With r²SCAN on HSE06 geometries, we obtain for an O vacancy defect next to a C dopant on an O site in monoclinic ZrO2 (P2_1/c) (charge -1, spin 1/2, on the O site with 4 Zr at a mean 2.21 Å and the O site with 3 Zr at a mean 2.09 Å, about C1 symmetry, nucleus: Zr with 7 O at 2.06 to 2.28 Å, 3.39 Å from the atom with the most spin) (remark: hardly checked against measurements for such a metal; much of the isotropic part may be the PAW potential's error; the isotropic part is numerically unsure by about 3 MHz; the orbital term is left out, and may be large; the isotropic part lacks core polarization; in a test radical the isotropic part was over 25% off the all-electron value) a ⁹¹Zr Fermi contact term A_iso of -8.74 MHz.